Computed values

[r2SCAN+rVV10] monoclinic (P21/c) Hf0.5Zr0.5O2 with Gd on 12.5% of the cation sites and compensating vacancies on 3.12% of the O sites, stress-free, one quasi-random Hf14Zr14Gd4O62 cell: Q_Bader(Gd), mean = 2.20 e, Q_Bader(Hf), mean = 2.71 e, Q_Bader(Zr), mean = 2.67 e, Q_Bader(O), mean = -1.36 e
[r2SCAN+rVV10] tetragonal (P42/nmc) phase of HfO2 doped with Gd on 6.25% of cation sites, with 1.56% of the O sites vacant for charge compensation, in-plane lattice fixed to the polar phase's (111) plane at +1% biaxial strain, most stable orientation of this phase, one Hf30Gd2O63 special quasirandom structure (remark: the tetragonal cell is distorted, and is tetragonal only on average): Q_Bader(Gd), mean = 2.22 e, Q_Bader(Hf), mean = 2.73 e, Q_Bader(O), mean = -1.37 e
[r2SCAN+rVV10] polar orthorhombic (Pca21) Hf0.5Zr0.5O2 with Gd on 6.25% of the cation sites and compensating vacancies on 1.56% of the O sites, (111) film at 0% biaxial strain, one quasi-random Hf15Zr15Gd2O63 cell: Q_Bader(Gd), mean = 2.20 e, Q_Bader(Hf), mean = 2.73 e, Q_Bader(Zr), mean = 2.68 e, Q_Bader(O), mean = -1.36 e
[r2SCAN+rVV10] ZrO2:Gd (Pca2₁, 6.25% cation-site substitution, 1.56% of O sites vacant for charge balance), (111) layer biaxially strained by 0%, one Zr30Gd2O63 quasirandom cell, no configurational averaging: Q_Bader(Gd), mean = 2.22 e, Q_Bader(Zr), mean = 2.69 e, Q_Bader(O), mean = -1.35 e